Computed values

## rhombohedral ordered TiPtGe0.5Si0.5 [R3m], +2% biaxial strain in the (11-20) plane, other dimensions held
PW91 results
remark: doubtful
average electron effective mass: 0.54 m_0

## rhombohedral RuFe3C4 [R3], -2.25% biaxial strain in the (11-20) plane
DFT (LDA) results
remark: doubtful: the gap is so narrow that the bands may be inverted
average electron effective mass: 1.34 m_0

## monoclinic ordered Si0.5Ge2.5N4 [Pm], +1.5% biaxial strain in the (001) plane, other dimensions held
DFT (r2SCAN) results
average electron effective mass: 0.27 m_0

## rhombohedral ordered Al1.5In0.5O3 [R3]
mBJ results
average electron effective mass: 0.41 m_0

## trigonal Tl3BiSbCl9 [P3m1]
RPBE results
average electron effective mass: 0.94 m_0

## hexagonal La2O3 [P-3m1], +2% uniaxial strain along [0001]
PBE+D3(BJ) results
average electron effective mass: 1.47 m_0

## orthorhombic ordered Ge0.25Si0.75 [Pmn21]
DFT-PBE results
remark: doubtful
average electron effective mass: 0.27 m_0

## LaBiAl2O6 [R3]
DFT (r2SCAN) results
average electron effective mass: 0.39 m_0

## cubic TiO2 [Fm-3m], on the lattice of HfO2
DFT-PBEsol results
average electron effective mass: 0.86 m_0
measured: unstrained TiO2 (anatase, I41/amd): electron mass = 1 m_e (smallest effective mass, slightly oxygen-deficient)

## tetragonal Ca2ZnN2 [I4/mmm]
GLLB-SC results
remark: doubtful
average electron effective mass: 1.31 m_0

## half-Heusler TiCoSb, at 2 GPa
rev-vdW-DF2 results
average electron effective mass: 2.20 m_0

## orthorhombic ordered AlP0.375As0.625 [Amm2]
DFT (r2SCAN) results
average electron effective mass: 0.32 m_0

## triclinic CuGa2Al3O8 [P1]
DFT-PBEsol results
average electron effective mass: 0.60 m_0

## hexagonal MoSeTe [P-6m2], +2.25% biaxial strain in the (0001) plane
DFT-PBEsol results
remark: doubtful: the gap is so narrow that the bands may be inverted
average electron effective mass: 0.64 m_0

## monoclinic Zr2Si2SO7 [Cm]
DFT (r2SCAN) results
remark: doubtful
average electron effective mass: 1.82 m_0

## orthorhombic Cs2SiP2 [Ibam], -1% uniaxial strain along [010]
DFT-PBEsol results
average electron effective mass: 0.55 m_0